{"compound": "NiSi2", "space_group": "Fm-3m", "system": "added Co atom, having taken the site of one Ni, which it pushed off", "method": "r²SCAN", "remark": "not checked against measurements; a lower pair with a displaced host atom isn't counted; the real crystal may never be dilute in its defects", "E_f − E_f,min for Co sites, Ni-rich limit bounded by zero native defect formation energy [eV]": 2.00, "E_f − E_f,min for Co sites, Si-rich limit bounded by zero native defect formation energy [eV]": 3.50, "defect formation energy relative to the lowest-energy Co site, with chemical potentials halfway between their extremes [eV]": 2.75}